First-principles data

delta-TiCu, under uniaxial strain of +3.6% in the [100] direction, other dimensions fixed | PET-OMat-S (machine-learned potential) | lowest optical phonon at the zone centre (negative if imaginary): 185.7 cm⁻¹
GeSi3 [P3m1] | GFN1-xTB (tight binding) | lowest optical phonon at the zone centre (negative if imaginary): 76.39 cm⁻¹
β-NaS [P63/mmc] | GGA-PBEsol | lowest optical phonon at the zone centre (negative if imaginary): 64.46 cm⁻¹
ThSi [P63/mmc], -3% uniaxial strain along [0001] | r²SCAN | lowest optical phonon at the zone centre (negative if imaginary): 29.77 cm⁻¹
Si5Ge3 [P-43m], at a pressure of 1.5 GPa | PBE+D2 | lowest optical phonon at the zone centre (negative if imaginary): 90.11 cm⁻¹
WNb3 [P4/mmm], biaxially strained by +1.6% in the (100) plane | GGA-PBEsol | lowest optical phonon at the zone centre (negative if imaginary): 142.6 cm⁻¹
ThB12 [Fm-3m], at a pressure of 5 GPa | r²SCAN | lowest optical phonon at the zone centre (negative if imaginary): 257.4 cm⁻¹
ZnCdGaAl3O8 [R3m], -1.5% biaxial strain in the (0001) plane | MACE-MPA-0 (machine-learned potential) | lowest optical phonon at the zone centre (negative if imaginary): 147.7 cm⁻¹
LaCuOS [P4/nmm], biaxially strained by +2% in the (001) plane | GGA-PBEsol | lowest optical phonon at the zone centre (negative if imaginary): 60.73 cm⁻¹ | mean electronic relative permittivity: 7.670 | long-wavelength refractive index (mean over directions): 2.769
CrMoO6 [Cmmm] | PET-MAD-S 1.6 (machine-learned potential) | lowest optical phonon at the zone centre (negative if imaginary): -595.7 cm⁻¹
InOBr [Pmmn], +3% strain applied along the [010] axis | PET-OMat-S+D3(BJ) (machine-learned potential) | lowest optical phonon at the zone centre (negative if imaginary): 51.04 cm⁻¹
marcasite FeS2 [Pnnm], (001) in-plane biaxial strain of +3%, no out-of-plane cell relaxation | GGA-PBE | lowest optical phonon at the zone centre (negative if imaginary): 190.0 cm⁻¹